Formula  Symmetry  Case  Method  Remark  Result
RhAl (rhodium aluminide)  Pm3̄m, no. 221  Os diffusion via vacancies, Rh-site species + V_Rh pair, chemical-potential range cut off by elemental precipitation or spontaneous vacancies, stability against other compounds not imposed  optB86b-vdW on r²SCAN geometries  the same calculation in r2SCAN missed its lab check; diffusion in real samples may be far faster  activation energy of diffusion with equilibrium vacancies, Rh-rich 6.19 eV; activation energy of diffusion with equilibrium vacancies, Al-rich 4.46 eV
zinc-blende Si₀.₅Ge₀.₅  -  Hg_{Si}, an ordered alloy, charge +1, spin 3/2, about Td symmetry, nucleus: Ge with 4 Si at 2.40 Å, 6.08 Å from the atom with the most spin, mean of 12 alike  HSE06  the ground state is unsure; probably depends on the cell's size; sensitive to the k-mesh; the isotropic part lacks core polarization  ⁷³Ge principal hyperfine coupling constant of smallest magnitude -0.60 MHz; intermediate-magnitude principal value of the ⁷³Ge hyperfine tensor -0.61 MHz; principal ⁷³Ge HFCC of greatest magnitude -2.83 MHz
zinc-blende GaP  F-43m  interstitial H, net spin 1 μB at charge 0 and 0 μB at charge -1, in a metastable form at charge 0  DD-r²SCAN  one charge is never the lowest (negative U)  mass-weighted lattice relaxation ΔQ between the 0 and -1 charge states 4.74 amu^½ Å; largest shift in atomic position between the relaxed 0 and -1 charge states 0.51 Å
Ni₂Si (dinickel silicide)  Pnma, no. 62  interstitial B (Bᵢ) diffusion, highest TS for 2D diffusion in the (100) plane, B coordination: 4 Ni + 2 Si  r²SCAN  rough, from a coarse k-mesh  trace of the relaxation volume tensor 10.3 Å^3
single Co adatom at a densely packed step edge of Pd(100)  -  -  transition-state theory on RPBE with PBEsol's prefactor  the same calculation in r2SCAN+rVV10 missed its lab check on barriers; the slab's magnetism may be an artefact; the prefactor is assumed, and may be tenfold off  exchange rate per path for step descent at 25 °C 5.7e+06 s⁻¹; exchange rate per path for step descent at 100 °C 8.6e+07 s⁻¹; exchange rate per path for step descent at 250 °C 1.9e+09 s⁻¹; exchange rate per path for step descent at 400 °C 1.1e+10 s⁻¹
saddle point for the gas-phase Si(CH₃)₃(OCH₃) + CH₃OH → Si(CH₃)₂(OCH₃)₂ + CH₄ protonolysis reaction  -  singlet reaction channel  ωB97X-D3(BJ)  -  d(H–C) of the forming bond 1.55 Å; Mayer bond order between the bond-forming H and C atoms 0.31
MoSi₂ (molybdenum disilicide)  I4/mmm, no. 139  interstitial Cr (Crᵢ) diffusion  r²SCAN  not checked against measurements; may not be converged with the cell's size  formation energy of the highest transition state for Cr migration, referenced to bulk Cr 7.13 eV
Mo  Im-3m  cleavage through a sheet of Si on Mo sites in the (100) plane, 2.52 Si per nm² or 1 per 4 primitive cells of the plane, neutral cell, cut between atomic planes 1.58 Å apart  PBEsol on rescaled r²SCAN geometries  not checked against measurements; may be of another magnetic state  relaxed cleavage energy (sum over both faces) 6.56 J/m2
GaN (gallium nitride)  P6₃mc, no. 186  Mn substituting for Ga at an extrinsic stacking fault (ESF) on (0001), q = -1  PBEsol on r²SCAN geometries  not checked against measurements  dopant segregation energy at the site closest to the fault plane, taken from the side of the polar fault with the lower dopant energy, negative values meaning segregation is favored 0.126 eV; dopant segregation energy at the most favorable site near the fault, taken from the side of the polar fault with the lower dopant energy, negative values meaning segregation is favored -0.014 eV
m-zirconium dioxide  -  Mn_{Zr}, charge +2, spin 1/2, about C1 symmetry, nucleus: O with 3 Zr at 2.16 to 2.23 Å, 2.96 Å from the atom with the most spin  DD-PBE0 on HSE06 geometries  the ground state is unsure; may be spin-contaminated  ¹⁷O isotropic hyperfine coupling constant 44.4 MHz; ¹⁷O anisotropic hfi parameter (A∥ − a)/2 117 MHz; ¹⁷O CQ -12.6 MHz; spin-up minus spin-down electron count in the atom's Voronoi cell -0.766 electrons
single Cu adatom on monolayer h-BN under 1.5% of biaxial tension  -  -  transition-state theory on rev-vdW-DF2 with r²SCAN+rVV10's prefactor  the same calculation in r2SCAN+rVV10 missed its lab check on barriers  rate constant k_hop(25 °C) per path, easiest direction 4.9e+10 s⁻¹
clean Si(111)(2×2), adatom–rest-atom model  -  surface Si atom (bonded to 3 Si, and to O of the adsorbate; 0.2 Å above the adsorbate-free surface's top heavy atom) beside reacted acetic acid (inserted into a surface Si-Si bond), adsorbed at an areal density of 0.65/nm²  HSE06 ΔSCF on r²SCAN+rVV10 geometries  the real surface's full reconstruction is left out; other products may be lower  EB(Si 2p3/2) (adsorbate-free surface E_vac = 0, calibrated to one experimental line) 105.39 eV; silicon 2p3/2 core-electron binding energy shift (ΔCEBE) from the same level in the substrate 1.29 eV
gaseous Co(vtms)(CO)2(NO)  -  name: dicarbonyl(nitrosyl)(vinyltrimethylsilane)cobalt  B2GP-PLYP-D3(BJ)//ωB97X-D3(BJ)  not checked against measurements; the double hybrid and the other functionals disagree; spin-contaminated  electron affinity at the fixed neutral geometry -0.36 eV
amorphous SiO2 with 2.1 OSiMe3 and 2.1 OH per nm²  -  O atom (in C3H6O; bonded to C, and to Si of the surface) of reacted acetone (turned into C4H9O (with CH3 from the slab, on Si)), coverage 0.69 per nm²  r²SCAN on r²SCAN+rVV10 geometries  one small patch, and a learned potential made the glass; the surface is metastable, as it has a lower form; other products may be lower  ground-state QTAIM charge of O -1.41 e; atoms-in-molecules (AIM) charge on O with the core vacancy present and its charge counted -0.80 e; gain in QTAIM electron population of the adsorbate due to the core hole (exaggerates the charge transfer) 0.34
4H-SiC  P63mc  Si on C's site next to interstitial F, on the hexagonal site of C, net spin 0 μB at charge +1 and 1 μB at charge 0, in a metastable form at charge +1  r²SCAN  one charge is never the lowest (negative U); such energies were too low in their lab check  optical ionization energy (vertical) for electron detrapping from charge 0 2.51 eV; vertical photoluminescence energy for hole capture at charge 0 0.10 eV
IrSi (iridium monosilicide)  Pnma, no. 62  Brᵢ, Br pushes one Si aside and takes its lattice position, Br₂ atmosphere at 1 bar, barring compound formation  r²SCAN  not checked against measurements; the lowest interstitial has a host atom off its site, which may take a high barrier to reach; the small cell strains the interstitial, raising its energy  log10 of the equilibrium concentration of dissolved Br in atoms per host atom at 100 °C -83.5; log10 of the equilibrium concentration of dissolved Br in atoms per host atom at 400 °C -48.1; log10 of the equilibrium concentration of dissolved Br in atoms per host atom at 800 °C -31.7
clean Ru(0001)  -  band of the symmetric C-H stretch of CH3 bonded to C (2 modes per cell) at the reacting site before the step ZnEt* → Zn* + Et* (earlier: ZnEt2 dissociates at its bond to Et), computational cell 1.0 nm² in area  r²SCAN+rVV10  such values missed their lab check in r2SCAN+rVV10  intensity-weighted band center in the harmonic approximation 2987 cm^-1; anharmonic wavenumber estimated from a Morse potential 2854 cm^-1; harmonic frequency with H replaced by D 2146 cm^-1
reaction Hf(CH3)2(NH3)Cp2* → Hf(CH3)2Cp2* + NH3* on Hf/N-terminated HfN(100)  -  -  RPBE//rev-vdW-DF2  this method puts whole depositions too far uphill; an adsorbate's ring lies on the surface, and has nearly left its metal; an adsorbed state has a lower form, perhaps behind a barrier  reaction energy at infinite separation of the adsorbed species -0.90 eV
gas-phase reaction Ti(NEt2)(OMe)3 → Ti(OMe)3 + NEt2  -  -  a collision-limit estimate on PBE0-D3(BJ)  not checked against measurements  upper limit of log10 k∞ (k∞ in s⁻¹) at 200 °C -10.2; upper limit of log10 k∞ (k∞ in s⁻¹) at 300 °C -4.9; upper limit of log10 k∞ (k∞ in s⁻¹) at 400 °C -1.1
Ta at the Σ9 (111)/(-1-15)[1-10] asymmetric tilt grain boundary in fcc Cu  -  solute coverage of 1.0 nm⁻²  PBEsol  the same calculation in r2SCAN missed its lab check; a lower structure may exist  segregation energy at the most stable site, relative to the most stable site in bulk Cu (negative = bound) -0.49 eV
reaction Al(CH3CH(CH2)CH3)2(CH3O)* → Al(CH3CH(CH2)CH3)2* + CH3O* on Al-terminated D023-ZrAl3(110)  -  -  harmonic transition-state theory on optB88-vdW//rev-vdW-DF2  the same calculation in rev-vdW-DF2 missed its lab check on barriers  log10 of the rate constant of the forward reaction in s⁻¹ at 200 °C 5.5; log10 of the rate constant of the forward reaction in s⁻¹ at 300 °C 6.9; log10 of the rate constant of the forward reaction in s⁻¹ at 400 °C 7.9; log10(k_rev/s⁻¹) at 300 °C, per site at unit coverages 7.3; log10 of the reaction probability per gas-surface collision at 300 °C 0.0
Al(C₂H₅)₃* + RuCl₂(CO)₃* → Al(C₂H₅)₃Cl* + RuCl(CO)₃* step on the (110) surface of RuAl with mixed Al/Ru termination  -  -  RPBE//rev-vdW-DF2  the barrier may be too low, as DFT didn't follow the whole path  barrier height from the separately adsorbed reactants 0.95 eV
Cl loss from SiCl₂I* to give SiClI* and Cl* on Si-terminated C49-TiSi₂(021) (a axis shortest, b axis longest)  -  -  harmonic transition-state theory on r²SCAN+rVV10//rev-vdW-DF2  the same calculation in rev-vdW-DF2 missed its lab check on barriers; the surface itself rearranges; further bonds break past the saddle  log10(k_rev/s⁻¹) at 300 °C, per site at unit coverages 6.1
CH₃F* → CH₃* + F* on the Si-terminated Mo₅Si₃(110) surface  -  -  harmonic transition-state theory on RPBE//rev-vdW-DF2  a structure isn't fully relaxed; the reactant is unbound in this method, so this means little  log10 of the rate constant of the forward reaction in s⁻¹ at 200 °C 3.9; log10 of the rate constant of the forward reaction in s⁻¹ at 300 °C 5.4; log10 of the rate constant of the forward reaction in s⁻¹ at 400 °C 6.5